| crystal | space group | system | theory | remark | result |
|---|---|---|---|---|---|
| α-Al2O3 | R-3c | F on O's site next to a vacancy of O, net spin 0 μB at charge -1 and 1 μB at charge -2 | HISS | the same atoms are lower as another defect; such values missed their lab check | vertical optical transition energy for electron ionization at q = -2 2.31 eV; vertical emission energy for recombination of a valence band hole with the defect in charge state -2 7.14 eV |
| HfZrO4 | Pc | vacancy of O next to a vacancy of O, on the O site with 2 Hf + 2 Zr neighbours at a mean 2.19 Å and the O site with 2 Hf + 2 Zr neighbours at a mean 2.19 Å, net spin 0 μB at charge 0 and 1 μB at charge -1, in a metastable form at charge 0 | r2SCAN | one charge is never the lowest (negative U); such energies were too low in their lab check | vertical optical transition energy for electron ionization at q = -1 1.03 eV |
| bixbyite In2O3 | Ia-3 | Ga on In's site next to a vacancy of In, on the In site with 6 O neighbours at a mean 2.19 Å and the In site with 6 O neighbours at a mean 2.19 Å, net spin 1 μB at charge -2 and 0 μB at charge -3, in a metastable form at charge -3 | DD-r²SCAN | one charge is never the lowest (negative U); such values missed their lab check | vertical optical transition energy for electron ionization at q = -3 2.08 eV |
| monoclinic gallium(III) oxide | - | $\mathrm{Se_{O}}$, O site in a shell of 4 Ga, mean radius 2.01 Å, charge states +4 and +3 with net moments of 0 μB and 1 μB respectively, the +3 state being metastable | DD-r²SCAN | it has rearranged away from the named sites; one charge is never the lowest (negative U); an unsure charge correction; such values missed their lab check | vertical optical transition energy for electron ionization at q = +3 4.79 eV |
| diamond cubic silicon | Fd-3m, #227 | ($\mathrm{Cr_{i}}$ + $\mathrm{Zn_{Si}}$) complex, total spin moment of 4 μB in the 0 charge state and 5 μB in the -1 charge state | r2SCAN | such energies were too low in their lab check | vertical optical transition energy for electron ionization at q = -1 0.18 eV; vertical emission energy for recombination of a valence band hole with the defect in charge state -1 0.60 eV; vertical photoionisation energy for hole release from charge state 0 0.73 eV |
| β-Si3N4 | P63/m | C on Si's site next to Ti on Si's site, net spin 1 μB at charge -1 and 0 μB at charge -2, in a metastable form at charge -2 | HSE06 | it has rearranged away from the named sites; a lower electronic state was found; such energies were too low in their lab check | vertical optical transition energy for electron ionization at q = -2 3.21 eV; vertical emission energy for recombination of a valence band hole with the defect in charge state -2 2.56 eV |
| wurtzite aluminum nitride | P6$_{3}$mc, #186 | $\mathrm{Cl_{N}}$, total spin moment of 0 μB in the +2 charge state and 1 μB in the +1 charge state | HISS | such values missed their lab check | vertical optical transition energy for electron ionization at q = +1 2.86 eV; vertical emission energy for recombination of a valence band hole with the defect in charge state +1 3.76 eV |
| IGZO | P2/m, #10 | ($\mathrm{F_{i}}$ + $\mathrm{Hf_{In}}$) complex, cation-ordered structure, In site coordinated by 6 O, average distance 2.19 Å, total magnetic moment 1 μB for q = +1 and 0 μB for q = 0, metastable configuration for q = 0 | HSE06 | such energies were too low in their lab check | vertical photoionisation energy for hole release from charge state +1 3.00 eV |
| anatase TiO2 | I41/amd | N on O's site, net spin 2 μB at charge +3 and 1 μB at charge +2, in a metastable form at charge +3 | HSE06 | one charge is never the lowest (negative U); the host also self-traps holes; such energies were too low in their lab check | vertical photoionisation energy for hole release from charge state +3 2.95 eV |
| wurtzite ZnO | P63mc | Tc on Zn's site, net spin 3 μB at charge +2 and 4 μB at charge +1, in a metastable form at charge +2 | HSE06 | such energies were too low in their lab check | vertical optical transition energy for electron ionization at q = +1 1.78 eV; vertical emission energy for recombination of a valence band hole with the defect in charge state +1 0.76 eV |
| α-quartz SiO2 | P3221 | vacancy of O next to interstitial H, net spin 0 μB at charge +1 and 1 μB at charge 0 | HSE06 | one charge is never the lowest (negative U); such energies were too low in their lab check | vertical optical transition energy for electron ionization at q = 0 5.51 eV; vertical emission energy for recombination of a valence band hole with the defect in charge state 0 2.31 eV |
| monoclinic hafnia | P2$_{1}$/c, #14 | ($\mathrm{v_{O}}$ + $\mathrm{W_{Hf}}$) complex, at the O site with 3 Hf neighbors (average distance 2.08 Å), spin moment 3 μB in the -1 charge state and 2 μB in the -2 charge state | HISS | the spin is unsure; such values missed their lab check | vertical optical transition energy for electron ionization at q = -2 1.96 eV |
| ZB gallium(III) arsenide | - | ($\mathrm{v_{As}}$ + $\mathrm{Zn_{Ga}}$) complex, spin-polarized, total moment 0 μB at charge state 0 and 1 μB at charge state -1, not the lowest-energy structure but a metastable one at charge state 0 | DD-r²SCAN | one charge is never the lowest (negative U); such values missed their lab check | vertical optical transition energy for electron ionization at q = -1 0.69 eV; vertical emission energy for recombination of a valence band hole with the defect in charge state -1 0.66 eV |